Computed values

With LDA, we obtain for MgGa2SiN4 [I-42m, tetragonal] (remark: doubtful: it includes the strain energy of another functional's geometry) an E_form of -1.07 eV per atom. With vdW-DF-C09, we obtain for V6Mo3MnCr2 [Cmmm] (remark: doubtful: it includes the strain energy of another functional's geometry) an E_form of -0.12 eV per atom. Calculations on As2Ga2AlSb5 [R3m, rhombohedral] with HSE yield an E_form of 0.06 eV per atom. Calculations on Ta2Al [I4/mmm, tetragonal] with GGA-PBEsol yield an E_form of -0.11 eV per atom. As measured, Ta2Al (P42/mnm) has a formation enthalpy of -34.2 kJ/mol (298 K, Knudsen effusion mass spectrometry). Calculations on TiMn2Si [Fm-3m, cubic] with GGA-PBEsol yield an E_form of -0.60 eV per atom. Calculations on LaAuSe2 [Pnnm, orthorhombic] with r²SCAN yield an E_form of -1.47 eV per atom. Calculations on TaPdGe [P-6m2, hexagonal] with SCAN+rVV10 yield an E_form of -0.38 eV per atom. With TPSS, we obtain for Y3ScC2Te2 [P3m1, trigonal] (remark: doubtful: it includes the strain energy of another functional's geometry) an E_form of -1.03 eV per atom. With r²SCAN, we obtain for Sr3Fe2PbO9 [P-3m1] an E_form of -2.10 eV per atom. Calculations on AlVO4 [Cmcm, orthorhombic] with LDA yield an E_form of -2.90 eV per atom. Calculations on TiIn3 [I4/mmm, tetragonal] with HSE yield an E_form of -0.08 eV per atom. Calculations on Ge2N2O [I4/mmm, tetragonal] with WC yield an E_form of -0.39 eV per atom. With MACE-MPA-0 (machine-learned potential), we obtain for Y2InCu3O6 [C2/m] an E_form of -2.06 eV per atom. Calculations on SnSi5 [C2/m] with optB88-vdW yield an E_form of 0.09 eV per atom. Calculations on LaAg4In [F-43m, cubic] with HSE yield an E_form of -0.31 eV per atom. Calculations on TaNb7AlGaGe2 [P1, triclinic] with PET-MAD-S 1.6 (machine-learned potential) yield an E_form of -0.39 eV per atom. Calculations on ScZrZn2 [Amm2, orthorhombic] with HSE (remark: doubtful: it includes the strain energy of another functional's geometry) yield an E_form of -0.25 eV per atom. With HSE, we obtain for ordered Cd0.6Hg0.4Te [Imm2, orthorhombic] (remark: doubtful: it includes the strain energy of another functional's geometry) an E_form of -0.47 eV per atom. With TM, we obtain for Se2Cl [C2/m, monoclinic] (remark: doubtful: it includes the strain energy of another functional's geometry) an E_form of -0.16 eV per atom. Calculations on In2Al2N3As [Pm, monoclinic] with r2SCAN+SOC yield an E_form of -0.48 eV per atom. Calculations on BaCaO2 [P63/mmc] with MACE-MPA-0+D3(BJ) (machine-learned potential) yield an E_form of -2.89 eV per atom. With r²SCAN, we obtain for VRuCoSi3 [R3m] an E_form of -0.33 eV per atom. Calculations on BeZnPbSiAs4 [I-4, tetragonal] with MACE-MPA-0 (machine-learned potential) yield an E_form of -0.08 eV per atom. Calculations on Mg4S2SeTe [Pm, monoclinic] with PET-OMat-S (machine-learned potential) yield an E_form of -1.22 eV per atom.